Calculated properties

MnTcO3 in Pnma, transition: Néel | r2SCAN+U fit to orders, Monte Carlo | Néel temperature by the fit to orders 336 K